InGaZnO4 (amorphous, low density, 5.53 g/cm³), O atom (neighbours Ga at 1.88 Å (which has 3 O), Ga at 1.89 Å (4 O), In at 2.20 Å (5 O); 2.45 Å from the defect) at an O vacancy (charge +1; the missing O was bonded to 2 In and 2 Ga; nearest metals Ga at 1.9 Å, In at 2.1 Å, Ga at 2.5 Å, In at 2.6 Å and Ga at 3.4 Å)
functional: LAK on r2SCAN geometries
remark: a learned potential made the glass; this form is never the stable one in HSE06
atomic s spin population ρ_s in the PAW sphere: 0.005 electrons
p-projected spin density integrated over the atomic PAW sphere: 0.051 electrons